Simulation summary

DFT (LDA) gives monoclinic Pb3Hg3SeTeS4 [#8] (remark: doubtful: it includes the strain energy of another functional's geometry) a mixing enthalpy with respect to Cm Pb3Hg3SeTe5 and Cm Pb3Hg3SeS5 of 24.51 meV atom⁻¹.

BEEF-vdW gives cubic Sr3LaFe4O12 [#229] a near-Fermi-level density of states (DOS, window half-width ≈ 0.4 eV) of 0.318 states/eV per atom and a maximum atom-resolved spin moment of 2.883 μB.

SG4 gives In at the Ga position in orthorhombic BaAu2GaGe [#67] (substituted fraction x = 1/6) (remark: doubtful: it includes the strain energy of another functional's geometry) an energy of substitution of 0.16 eV.

DFT-HSE06 gives a neutral In-on-Ga antisite defect (site 2 of 5) in monoclinic InGa5P2As4 [#8] (36-atom cell, μi = μi(pure element)) (remark: doubtful: it includes the strain energy of another functional's geometry) a defect formation enthalpy ΔHf of 0.37 eV.

DFT-r2SCAN predicts that a neutral As-on-S antisite (site 1 of 2) in La4GeAsS2 [P2/m] (32-atom cell, from the pure elements) has a defect formation enthalpy ΔHf of 1.42 eV.

DFT-HSE06 predicts that a neutral Te-site vacancy (site 2 of 3) in monoclinic Cd4SeTe3 [#7] (32 atoms/cell) has a calculated maximum bandgap in the neighbourhood of the Fermi energy of 1.504 eV and a calculated E_LUMO − E_HOMO of 1.504 eV.

DFT-r2SCAN gives a neutral C-on-Cl antisite defect in a sheet of CoC4N2H4Cl2 (26 atoms/cell) (remark: doubtful) an ionization potential (IP) of 4.83 eV.

TM predicts that La substituting for Ca (9-fold site) in Ca5Cu2Cd [Fmmm] (1 in 20) has a near-Fermi-level density of states (DOS, window half-width ≈ 0.4 eV) of 0.768 states/eV per atom.

HISS gives the (1 1 0) face of tetragonal NaCuC2 [#123] (10.5 Å thin film) a calculated smallest valence-to-conduction band gap at the same k-point of 2.923 eV.

DFT-r2SCAN gives a neutral Ba interstitial in trigonal BaMnWO6 [#149] (27 atoms/cell) a total magnetization of the cell of 11 μB and a maximum atom-resolved spin moment of 4.241 μB.

DFT-HSE06 gives a neutral In-on-La antisite defect in tetragonal CaLa2InO [#123] (30-atom cell, μi = μi(pure element)) (remark: doubtful: it includes the strain energy of another functional's geometry) a defect formation enthalpy ΔHf of 1.60 eV.

r²SCAN+SOC predicts that La substituting for Ba (next to 12 Ba) in Ba3Sr [P-6m2] (1 in 27) has a near-Fermi-level density of states (DOS, window half-width ≈ 0.4 eV) of 1.690 states/eV per atom.

PET-OMat-S (machine-learned potential) gives orthorhombic Ta5NbMo6 [#71] a lowest optical-branch frequency at the BZ center (negative for an imaginary mode) of 108.0 1/cm.

DFT-PBEsol predicts that the (1 0 0) face of tetragonal MnCoGa [#107] (7.4 Å thin film) has a near-Fermi-level density of states (DOS, window half-width ≈ 0.2 eV) of 0.736 states/eV per atom, a spin polarisation of the electronic states near the Fermi level of -19.90 % and a maximum atom-resolved spin moment of 3.668 μB.

DFT-r2SCAN predicts that Ru substituting for W in WO3 [Pbcn] (1 in 8) (remark: doubtful) has a maximum atom-resolved spin moment of 0.895 μB.

DFT-HSE06 gives a neutral Zn-site vacancy (9-fold site) in hexagonal SrMg6Zn4 [#187] (33-atom cell, μi = μi(pure element)) (remark: doubtful: it includes the strain energy of another functional's geometry) a defect formation enthalpy ΔHf of 0.63 eV.